Task: estimate the PBEsol result for the (100) surface of Co3Ni in I4/mmm (5.2 Å film).
Answer: magnetization M 1.5 Bohr magnetons per atom

Task: estimate the r2SCAN+rVV10 result for a silver substitutional on niobium in wolframite-type InNbO₄ (1 in 4) (remark: doubtful: it includes the strain energy of another functional's geometry).
Answer: ΔE_sub 12.6 eV

Q: What does r2SCAN+SOC give for a zirconium substitutional on scandium in tetragonal ScPt₂Si₂ in No. 129 (1 in 8)?
A: The average DOS within approximately ±0.4 eV of the Fermi level is 0.402 states/eV per atom.

Task: estimate the MS0 result for tetragonal AgZn₂GaSe₄ in No. 121.
Answer: theoretical largest gap near E_F 1.136 eV and theoretical HOMO-LUMO gap 1.136 eV